the reaction MoH2(EtCp)2* + O* → MoH2(cyclo[C(CHCH3)CHCHCHCH])(EtCp)* + OH* on Mo(110)
functional: optB88-vdW//rev-vdW-DF2
remark: this method puts whole depositions too far uphill
reaction energy relative to isolated adsorbed species, without coadsorbate interactions: 0.45 eV

AlH2(CH3)* → AlH2* + CH3* on Al-terminated Al3Ti(110)
functional: RPBE//rev-vdW-DF2
remark: this method puts whole depositions too far uphill
reaction energy relative to isolated adsorbed species, without coadsorbate interactions: 0.55 eV

bare (110) face of tungsten, reaction Hf(NO3)4 → HfN4O12* (with its ring open) at a full inhibitor layer of aniline (bound by aniline → C6H6N* + ½ H2; 2.0 per nm²), less one molecule per cell,, 1.48 nm² cell
functional: rev-vdW-DF2//r2SCAN+rVV10
remark: not checked against measurements; other bonds change too
adsorbed-product state energy with respect to the isolated reactants: -17.71 eV

Cl-covered Si(001)-2×1, reaction C (second layer) + Si (top layer) → C (top layer) + Si (second layer) (direct exchange between the top two layers; the two bonded atoms swap places directly, with no adatom or vacancy to help), 2.36 nm² cell
functional: r2SCAN+rVV10
remark: not checked against measurements
energy of the products relative to the reactants: 1.34 eV

a-HfO2 with an OH site density of 6.7 sites/nm², reaction [C2H5O]* + HfCp(NMe2)3 → NMe2* + [C2H5O]Hf(C5H5)(NMe2)2 (HfCp(NMe2)3 = (cyclopentadienyl)tris(dimethylamido)hafnium) at a full inhibitor layer of ethanol (bound by EtOH + OH* → C2H5O* + H2O; 5.9 per nm²), 1.19 nm² cell
functional: HSE06-D3(BJ)//r2SCAN+rVV10
remark: not checked against measurements; in the adsorbed product the ligand only bridges to the surface; one patch of a glass that a learned potential made
adsorbed-product state energy with respect to the isolated reactants: 2.02 eV

reaction Al(CH3CH(CH2)CH3)3F* → Al(CH3CH(CH2)CH3)2F* + CH3CH(CH2)CH3* on Al-terminated γ-TiAl(110)
functional: optB88-vdW//rev-vdW-DF2
remark: this method puts whole depositions too far uphill
reaction energy relative to isolated adsorbed species, without coadsorbate interactions: 0.00 eV

Ir(C2H5)Cl2(ads) → IrCl2(ads) + C2H5(ads) on Ir(111)
functional: r2SCAN+rVV10//rev-vdW-DF2
remark: this method puts whole depositions too far uphill; a bond is so stretched that an adsorbate may be little more than its pieces
reaction energy relative to isolated adsorbed species, without coadsorbate interactions: -0.14 eV

bare (0001) face of ruthenium, reaction SiMe2(nBu)(NMe2) → C8H20NSi* + H* (by C-H scission; SiMe2(nBu)(NMe2) = butyl(dimethylamino)dimethylsilane), 1.01 nm² cell
functional: optB88-vdW//r2SCAN+rVV10
remark: not checked against measurements
reaction energy to the adsorbed products relative to the separated reactants (annealed surface): -2.04 eV

dried amorphous SiO2, with strained, exposed Si and 1.4 free OH per nm², reaction BCl3 → BCl2* + Cl* (opening one of the surface's Si-O bonds), 1.45 nm² cell
functional: ωB97M-V//r2SCAN+rVV10 with a CCSD(T) cluster correction
remark: not checked against measurements; one patch of a glass that a learned potential made; the slab has a lower form
adsorbed-product state energy with respect to the isolated reactants: -1.80 eV

TiO2 (anatase, clean (101) surface), reaction HfCl3* → HfCl2* + Cl* (further dissociation; following HfCl4 → HfCl3* + Cl*; the grafted Hf is bonded to three O of the surface), 1.16 nm² cell
functional: HSE06-D3(BJ)//r2SCAN+rVV10
remark: not checked against measurements
energy of the products relative to the reactants: 0.07 eV
reaction energy for forming the product at the most favourable site found: -0.10 eV

reaction CH2NH* → CH2* + NH* on Si-terminated PtSi(011) (axes b < a < c)
functional: RPBE//rev-vdW-DF2
remark: not checked against measurements; the surface itself rearranges
reaction energy relative to isolated adsorbed species, without coadsorbate interactions: 0.90 eV

amorphous WO3 with 4.1 OH/nm² (model of the native oxide on W), reaction [C4H9S]* + MoO2Cl2 → Cl* + [C4H9S]MoO2Cl at a full inhibitor layer of butanethiol (bound by BuSH + OH* → C4H9S* + H2O; 4.1 per nm²), 1.46 nm² cell
functional: r2SCAN+rVV10
remark: not checked against measurements; one patch of a glass that a learned potential made; the separated products may be too high
reaction energy from the separated reactants to the separated products: 0.38 eV